Formula & System & Method & Remark & Result \\
\hline
reaction Ru(C2H5)(Cp)* → Ru(C2H5)* + (Cp)* on Ru(10-11) & - & harmonic transition-state theory on RPBE//rev-vdW-DF2 & the barrier may be far too high, as the path may not begin at the reactant's lowest pose & log10 of the forward rate constant in s⁻¹ (200 °C) 6.6; log10 of the forward rate constant in s⁻¹ (300 °C) 7.6; log10 of the forward rate constant in s⁻¹ (400 °C) 8.3; log10 of the backward rate constant in s⁻¹ (300 °C, per site at unit coverages) -0.7 \\
Mo(CO)* → Mo* + CO* on the Mo(111) surface & - & harmonic transition-state theory on optB88-vdW//rev-vdW-DF2 & the same calculation in rev-vdW-DF2 missed its lab check on barriers & log10 of the forward rate constant in s⁻¹ (200 °C) 11.1; log10 of the forward rate constant in s⁻¹ (300 °C) 11.3; log10 of the forward rate constant in s⁻¹ (400 °C) 11.5; log10 of the backward rate constant in s⁻¹ (300 °C, per site at unit coverages) 9.3 \\
surface reaction Ta(NH$_{2}$)Cl$_{5}$(ads) → Ta(HCl)(NH)Cl$_{4}$(ads) on N-terminated ε-TaN(10$\bar{1}$1) & - & harmonic transition-state theory on r2SCAN+rVV10//rev-vdW-DF2 & the same calculation in rev-vdW-DF2 missed its lab check on barriers; the barrier may be too low, as DFT didn't follow the whole path & log10 of the forward rate constant in s⁻¹ (200 °C) -5.6; log10 of the forward rate constant in s⁻¹ (300 °C) -2.1; log10 of the forward rate constant in s⁻¹ (400 °C) 0.3; log10 of the backward rate constant in s⁻¹ (300 °C) 0.7 \\
the reaction Rh(hfac)* → Rh* + hfac* on Rh(111) & hfac: hexafluoroacetylacetonate & harmonic transition-state theory on rev-vdW-DF2 & this method missed its lab check on barriers & log10 of the forward rate constant in s⁻¹ (200 °C) 8.2; log10 of the forward rate constant in s⁻¹ (300 °C) 8.9; log10 of the forward rate constant in s⁻¹ (400 °C) 9.4; log10 of the backward rate constant in s⁻¹ (300 °C, per site at unit coverages) 10.1 \\
*SiIN(C(CH$_{3}$)(NCH$_{3}$))(CH$_{3}$) dissociation to *SiN(C(CH$_{3}$)(NCH$_{3}$))(CH$_{3}$) + *I on the Si termination of RhSi(011) (MnP-type cell with b < a < c) & - & harmonic transition-state theory on optB88-vdW//rev-vdW-DF2 & the same calculation in rev-vdW-DF2 missed its lab check on barriers & log10 of the forward rate constant in s⁻¹ (200 °C) 10.1; log10 of the forward rate constant in s⁻¹ (300 °C) 10.7; log10 of the forward rate constant in s⁻¹ (400 °C) 11.0; log10 of the backward rate constant in s⁻¹ (300 °C, per site at unit coverages) 9.6 \\
the reaction CN* → C* + N* on Ir(111) precovered with 7.8 CH per nm² & 1.03 nm² cell & harmonic transition-state theory on rev-vdW-DF2 & this method missed its lab check on clean surfaces' barriers; the barrier may be too high, as the path starts above the reactants' lowest state & log10 of the forward rate constant in s⁻¹ (200 °C) -19.4; log10 of the forward rate constant in s⁻¹ (300 °C) -13.9; log10 of the forward rate constant in s⁻¹ (400 °C) -10.1; log10 of the backward rate constant in s⁻¹ (300 °C, per site at unit coverages) -2.7 \\
the reaction Mo(NH2)F* → Mo(NH2)* + F* on Mo/N-terminated β-Mo2N(001) & - & harmonic transition-state theory on RPBE//rev-vdW-DF2 & the program warned about an electronic state & log10 of the forward rate constant in s⁻¹ (200 °C) 1.1; log10 of the forward rate constant in s⁻¹ (300 °C) 3.2; log10 of the forward rate constant in s⁻¹ (400 °C) 4.7; log10 of the backward rate constant in s⁻¹ (300 °C, per site at unit coverages) 9.7 \\